DFT results

At the PBEsol level, BaSrAsI in R3m (on the lattice of BaSrSbI) shows a calculated band gap Eg of 1.45 eV. At the PBEsol level, YRu2RhB2 in Cmmm shows a longitudinal sound velocity vl (polycrystalline) of 6.642 km s⁻¹, a transverse acoustic velocity vT in polycrystalline form of 3.638 km s⁻¹ and a Debye temperature from elastic constants of 515.7 K. At the BEEF-vdW level, LaPd5P in P4/mmm shows a density of electronic states g(E) within roughly 0.2 eV on either side of the Fermi level of 0.444 states/eV per atom. At the r²SCAN level, TaTi₃Si₂ in Cmmm shows a mean atomic volume of 15.4 Å3/atom. According to SevenNet-0 (machine-learned potential), AuCuBa₄O₄Cl₂ in C2/m has a mean atomic volume of 26.2 Å3/atom. At the r²SCAN level, Ru₃MoGe₂ in P4/mmm shows a D_calc of 10.86 g/cm^3, a mean nearest-neighbour distance of 2.585 angstrom, an a-axis length of 2.941 angstrom, a c-axis lattice parameter of 9.628 angstrom and an average distance from the Ge site to its 8 nearest neighbors of 2.567 angstrom. According to r2SCAN0, Cs3RbAu2P2 in Pm has a calculated band gap Eg of 2.15 eV. At the TASK level, AgBiW₂O₈ (silver bismuth tungstate) in I4̄ (remark: doubtful) shows a harmonic average of the effective mass of holes over crystal directions of 8.101 mₑ. According to optB88-vdW, Rb2CsRhF6 in Fm-3m has a mean atomic volume of 20.6 Å3/atom. At the MACE-MPA-0 (machine-learned potential) level, ordered Si₀.₁₂₅Ge₀.₈₇₅ in P4̄m2 (remark: without LO-TO splitting) shows a maximum zone-center phonon frequency (no LO-TO splitting) of 345 cm⁻¹. At the PBEsol+D3 level, Al in Fm-3m (-3.6% uniaxial strain along [111], other dimensions held) shows a basal-plane resistivity scaling figure of merit (ρ0λ) of 4.955 10⁻¹⁶ Ω m² and a ρ × λ parallel to the c axis of 5.366 10⁻¹⁶ Ω m². According to HISS, PbZn4Se3Te2 in R3m (on the lattice of CdZn4Se3Te2) has a calculated Eg^dir of 1.804 eV. At the PBEsol+DMFT level, InCoSc₂ in P4/mmm shows a calculated band gap Eg of 0.00 eV. According to r²SCAN, ordered PtSe₀.₅S₀.₅ in Fmmm (-2.25% uniaxial strain along [100], other dimensions held) has a lowest optical phonon frequency at Γ (imaginary shown as negative) of 74.64 cm⁻¹. According to HSE06+D3(BJ), Sn₃TiS₆Te₂ in P3m1 (-4.5% uniaxial strain along [11-20], other dimensions held) has a calculated band gap Eg of 0.00 eV. At the PBEsol level, SnMgSeO₆ in P312 shows a G_Hill of 59.65 GPa, a Young's modulus E in the Hill approximation of 154.0 GPa, a single-crystal elastic constant C11 of 281.4 GPa, a single-crystal elastic constant C12 of 130.3 GPa and a single-crystal elastic constant C13 of 51.75 GPa.